C₂H₆BiN₉OS (space group P-1, No. 2) by r2SCAN+rVV10 => mean Bader charge (Bi) 1.98 e, mean Bader charge (C) -0.19 e, mean Bader charge (O) -1.31 e, mean Bader charge (N) -0.23 e, mean Bader charge (H) 0.09 e, mean Bader charge (S) 1.25 e
Sc₄Co₃Ag (space group P4/mmm, No. 123) by r²SCAN => volume 17 Å³ per atom
PaNpVO₆ (space group P-31c, No. 163) by r2SCAN shifted to the HSE06 gap => refractive index at long wavelengths 2.25, electronic permittivity 5.08, refractive index at 589 nm 2.41, birefringence at long wavelengths 0.089, birefringence at 589 nm 0.089, onset of direct absorption at 1 per μm 2.50 eV
TlPuTeO₆ (space group C2/m, No. 12) by r²SCAN => energy above hull 70 meV/atom, cohesive energy 4.52 eV/atom, density 7.28 g/cm³, formation energy with spin-orbit coupling -1.789 eV/atom